Simulation summary

rock-salt ZrN, +2% uniaxial strain parallel to [111]
functional: WC
density of states within about 0.2 eV of the Fermi level: 0.327 states/eV per atom
mean Fermi velocity: 10.11 10⁵ m/s

CoPtCu (space group I4mm)
functional: PBE
formation energy: -0.01 eV per atom